First-principles data

Y<sub>2</sub>CdS<sub>4</sub> thiospinel, at 300 K; r2SCAN+rVV10; κ<sub>ph</sub> 5.7 W/m-K; isotopically pure lattice thermal conductivity 5.7 W/m-K; polycrystalline lattice thermal conductivity (100 nm grain size) 2.7 W/m-K; phononic thermal diffusivity 3.7 mm²/s; heat capacity at constant volume (C<sub>v</sub>) 1.52 MJ/(m³ K); anharmonic linewidth/frequency (heat-capacity-weighted, %) 1.5
Ho2HfS5 (Pnma), at 300 K; DFT-r2SCAN; phonon thermal conductivity along the a axis 2.6 W/m-K; κ<sub>ph</sub> ∥ b 3.4 W/m-K; c-axis lattice thermal conductivity 3.3 W/m-K
CaAl<sub>2</sub>P<sub>2</sub> (P6<sub>3</sub>/mmc), at 600 K; DFT-r2SCAN; phonon thermal conductivity along the a axis 8.5 W/m-K; κ<sub>ph</sub> ∥ b 8.5 W/m-K; c-axis lattice thermal conductivity 5.7 W/m-K
Sc<sub>3</sub>ZrO<sub>6</sub> (P2<sub>1</sub>/m), at 600 K; DFT-r2SCAN (remark: metallic, and in good metals electrons carry most of the heat; the lattice part leaves out scattering by electrons, so may be too high); phonon thermal conductivity along the a axis 3.5 W/m-K; κ<sub>ph</sub> ∥ b 6.1 W/m-K; c-axis lattice thermal conductivity 4.3 W/m-K
Ca<sub>2</sub>Mg<sub>2</sub>CuP<sub>3</sub> (P6<sub>3</sub>/mmc), at 300 K; DFT-r2SCAN; κ<sub>ph</sub> 5.3 W/m-K; isotopically pure lattice thermal conductivity 5.4 W/m-K; polycrystalline lattice thermal conductivity (100 nm grain size) 3.9 W/m-K; phononic thermal diffusivity 2.9 mm²/s; heat capacity at constant volume (C<sub>v</sub>) 1.85 MJ/(m³ K); anharmonic linewidth/frequency (heat-capacity-weighted, %) 1.3
CsHo<sub>2</sub>Ag<sub>3</sub>Te<sub>5</sub> (Cmcm), at 300 K; r2SCAN+rVV10; κ<sub>ph</sub> 0.73 W/m-K; isotopically pure lattice thermal conductivity 0.73 W/m-K; polycrystalline lattice thermal conductivity (100 nm grain size) 0.57 W/m-K; phononic thermal diffusivity 0.55 mm²/s; heat capacity at constant volume (C<sub>v</sub>) 1.33 MJ/(m³ K); anharmonic linewidth/frequency (heat-capacity-weighted, %) 5.5
Am<sub>2</sub>Ge<sub>2</sub>O<sub>7</sub> (Fd-3m), at 600 K; DFT-r2SCAN; κ<sub>ph</sub> 4.0 W/m-K; isotopically pure lattice thermal conductivity 4.0 W/m-K; polycrystalline lattice thermal conductivity (100 nm grain size) 3.1 W/m-K; phononic thermal diffusivity 1.2 mm²/s; heat capacity at constant volume (C<sub>v</sub>) 3.30 MJ/(m³ K); anharmonic linewidth/frequency (heat-capacity-weighted, %) 4.2
Ca<sub>2</sub>MnTiO<sub>6</sub> (P2<sub>1</sub>/c), at 300 K; r2SCAN+U; κ<sub>ph</sub> 7.0 W/m-K; isotopically pure lattice thermal conductivity 7.1 W/m-K; polycrystalline lattice thermal conductivity (100 nm grain size) 5.1 W/m-K; phononic thermal diffusivity 2.4 mm²/s; heat capacity at constant volume (C<sub>v</sub>) 2.97 MJ/(m³ K); anharmonic linewidth/frequency (heat-capacity-weighted, %) 2.0
CuCoCrO<sub>4</sub> (P4<sub>1</sub>22), at 600 K; r2SCAN+U; κ<sub>ph</sub> 3.6 W/m-K; isotopically pure lattice thermal conductivity 3.6 W/m-K; polycrystalline lattice thermal conductivity (100 nm grain size) 2.7 W/m-K; phononic thermal diffusivity 0.91 mm²/s; heat capacity at constant volume (C<sub>v</sub>) 3.92 MJ/(m³ K); anharmonic linewidth/frequency (heat-capacity-weighted, %) 4.7
Zn<sub>2</sub>FeRh<sub>3</sub>O<sub>8</sub> (R-3m), at 600 K; r2SCAN+U; phonon thermal conductivity along the a axis 15 W/m-K; κ<sub>ph</sub> ∥ b 15 W/m-K; c-axis lattice thermal conductivity 12 W/m-K
KPd<sub>2</sub>F<sub>5</sub> (Pnma), at 300 K; DFT-r2SCAN; κ<sub>ph</sub> 1.0 W/m-K; isotopically pure lattice thermal conductivity 1.0 W/m-K; polycrystalline lattice thermal conductivity (100 nm grain size) 0.94 W/m-K; phononic thermal diffusivity 0.42 mm²/s; heat capacity at constant volume (C<sub>v</sub>) 2.39 MJ/(m³ K); anharmonic linewidth/frequency (heat-capacity-weighted, %) 7.2
Ca3Si2O7 (P21/c), at 300 K; DFT-r2SCAN; κ<sub>ph</sub> 1.7 W/m-K; isotopically pure lattice thermal conductivity 1.7 W/m-K; polycrystalline lattice thermal conductivity (100 nm grain size) 1.6 W/m-K; phononic thermal diffusivity 0.79 mm²/s; heat capacity at constant volume (C<sub>v</sub>) 2.19 MJ/(m³ K); anharmonic linewidth/frequency (heat-capacity-weighted, %) 3.8
Sr<sub>2</sub>TaN<sub>3</sub> (C2/c), at 300 K; DFT-r2SCAN; phonon thermal conductivity along the a axis 2.6 W/m-K; κ<sub>ph</sub> ∥ b 2.1 W/m-K; c-axis lattice thermal conductivity 2.0 W/m-K
ordered SrBr<sub>1.6</sub>Cl<sub>0.4</sub> (P4/n), at 300 K; r2SCAN+rVV10; κ<sub>ph</sub> 0.85 W/m-K; isotopically pure lattice thermal conductivity 0.86 W/m-K; polycrystalline lattice thermal conductivity (100 nm grain size) 0.75 W/m-K; phononic thermal diffusivity 0.64 mm²/s; heat capacity at constant volume (C<sub>v</sub>) 1.33 MJ/(m³ K); anharmonic linewidth/frequency (heat-capacity-weighted, %) 3.5
Pb<sub>3</sub>TiO<sub>5</sub> (P2<sub>1</sub>), at 300 K; DFT-r2SCAN; κ<sub>ph</sub> 1.1 W/m-K; isotopically pure lattice thermal conductivity 1.1 W/m-K; polycrystalline lattice thermal conductivity (100 nm grain size) 0.91 W/m-K; phononic thermal diffusivity 0.56 mm²/s; heat capacity at constant volume (C<sub>v</sub>) 1.92 MJ/(m³ K); anharmonic linewidth/frequency (heat-capacity-weighted, %) 5.8
NaHoGeO4 (Pnma), at 600 K; DFT-r2SCAN; κ<sub>ph</sub> 2.4 W/m-K; isotopically pure lattice thermal conductivity 2.4 W/m-K; polycrystalline lattice thermal conductivity (100 nm grain size) 2.0 W/m-K; phononic thermal diffusivity 0.86 mm²/s; heat capacity at constant volume (C<sub>v</sub>) 2.81 MJ/(m³ K); anharmonic linewidth/frequency (heat-capacity-weighted, %) 4.7
TiSb3S8 (R-3m), at 300 K; r2SCAN+rVV10 (remark: metallic, and in good metals electrons carry most of the heat; the lattice part leaves out scattering by electrons, so may be too high); phonon thermal conductivity along the a axis 7.0 W/m-K; κ<sub>ph</sub> ∥ b 7.0 W/m-K; c-axis lattice thermal conductivity 2.0 W/m-K
Ca<sub>3</sub>Ce<sub>2</sub>ZrN<sub>6</sub> (C2/m), at 600 K; DFT-r2SCAN; phonon thermal conductivity along the a axis 3.5 W/m-K; κ<sub>ph</sub> ∥ b 3.3 W/m-K; c-axis lattice thermal conductivity 2.7 W/m-K
MnFeSe<sub>2</sub> (P-4m2), at 300 K; r2SCAN+rVV10; phonon thermal conductivity along the a axis 11 W/m-K; κ<sub>ph</sub> ∥ b 11 W/m-K; c-axis lattice thermal conductivity 2.0 W/m-K
MgHg<sub>2</sub>CdTe<sub>4</sub> (I-42m), at 300 K; r2SCAN+rVV10; κ<sub>ph</sub> 0.70 W/m-K; isotopically pure lattice thermal conductivity 0.70 W/m-K; polycrystalline lattice thermal conductivity (100 nm grain size) 0.52 W/m-K; phononic thermal diffusivity 0.60 mm²/s; heat capacity at constant volume (C<sub>v</sub>) 1.17 MJ/(m³ K); anharmonic linewidth/frequency (heat-capacity-weighted, %) 6.1
Rb<sub>2</sub>LiAsO<sub>4</sub> (Cmc2<sub>1</sub>), at 300 K; DFT-r2SCAN; κ<sub>ph</sub> 0.97 W/m-K; isotopically pure lattice thermal conductivity 0.98 W/m-K; polycrystalline lattice thermal conductivity (100 nm grain size) 0.90 W/m-K; phononic thermal diffusivity 0.50 mm²/s; heat capacity at constant volume (C<sub>v</sub>) 1.95 MJ/(m³ K); anharmonic linewidth/frequency (heat-capacity-weighted, %) 5.2
VOF (P2<sub>1</sub>), at 600 K; r2SCAN+U; phonon thermal conductivity along the a axis 5.3 W/m-K; κ<sub>ph</sub> ∥ b 5.7 W/m-K; c-axis lattice thermal conductivity 8.5 W/m-K
NiSO<sub>4</sub> (Pmn2<sub>1</sub>), at 300 K; r2SCAN+U; phonon thermal conductivity along the a axis 6.5 W/m-K; κ<sub>ph</sub> ∥ b 6.2 W/m-K; c-axis lattice thermal conductivity 7.0 W/m-K
Al<sub>2</sub>SbTe<sub>4</sub> (P4/nnc), at 300 K; r2SCAN+rVV10; κ<sub>ph</sub> 1.8 W/m-K; isotopically pure lattice thermal conductivity 1.8 W/m-K; polycrystalline lattice thermal conductivity (100 nm grain size) 1.1 W/m-K; phononic thermal diffusivity 1.5 mm²/s; heat capacity at constant volume (C<sub>v</sub>) 1.19 MJ/(m³ K); anharmonic linewidth/frequency (heat-capacity-weighted, %) 1.2
SrHfGeO<sub>5</sub> (C2/c), at 600 K; DFT-r2SCAN; phonon thermal conductivity along the a axis 1.6 W/m-K; κ<sub>ph</sub> ∥ b 1.4 W/m-K; c-axis lattice thermal conductivity 1.5 W/m-K
LaMnOSe<sub>2</sub> (C2/m), at 300 K; DFT-r2SCAN (remark: metallic, and in good metals electrons carry most of the heat; the lattice part leaves out scattering by electrons, so may be too high); phonon thermal conductivity along the a axis 3.3 W/m-K; κ<sub>ph</sub> ∥ b 3.9 W/m-K; c-axis lattice thermal conductivity 2.5 W/m-K
IrPSe (Pca2<sub>1</sub>), at 600 K; DFT-r2SCAN; phonon thermal conductivity along the a axis 16 W/m-K; κ<sub>ph</sub> ∥ b 13 W/m-K; c-axis lattice thermal conductivity 17 W/m-K
YPSe<sub>3</sub>S (P-1), at 300 K; r2SCAN+rVV10; κ<sub>ph</sub> 1.8 W/m-K; isotopically pure lattice thermal conductivity 1.9 W/m-K; polycrystalline lattice thermal conductivity (100 nm grain size) 1.3 W/m-K; phononic thermal diffusivity 1.3 mm²/s; heat capacity at constant volume (C<sub>v</sub>) 1.45 MJ/(m³ K); anharmonic linewidth/frequency (heat-capacity-weighted, %) 1.5
Lu<sub>2</sub>ZrO<sub>5</sub> (Cmcm), at 600 K; DFT-r2SCAN; phonon thermal conductivity along the a axis 6.0 W/m-K; κ<sub>ph</sub> ∥ b 4.2 W/m-K; c-axis lattice thermal conductivity 6.5 W/m-K
GaSe2 (P1), at 600 K; r2SCAN+rVV10; κ<sub>ph</sub> 1.9 W/m-K; isotopically pure lattice thermal conductivity 1.9 W/m-K; polycrystalline lattice thermal conductivity (100 nm grain size) 1.5 W/m-K; phononic thermal diffusivity 1.2 mm²/s; heat capacity at constant volume (C<sub>v</sub>) 1.65 MJ/(m³ K); anharmonic linewidth/frequency (heat-capacity-weighted, %) 2.9
NbBO<sub>4</sub> (I4<sub>1</sub>/amd), at 300 K; DFT-r2SCAN; κ<sub>ph</sub> 38 W/m-K; isotopically pure lattice thermal conductivity 39 W/m-K; polycrystalline lattice thermal conductivity (100 nm grain size) 19 W/m-K; phononic thermal diffusivity 14 mm²/s; heat capacity at constant volume (C<sub>v</sub>) 2.79 MJ/(m³ K); anharmonic linewidth/frequency (heat-capacity-weighted, %) 0.65
double perovskite LiPr<sub>2</sub>OsO<sub>6</sub>, at 300 K; DFT-r2SCAN; phonon thermal conductivity along the a axis 3.8 W/m-K; κ<sub>ph</sub> ∥ b 2.8 W/m-K; c-axis lattice thermal conductivity 4.1 W/m-K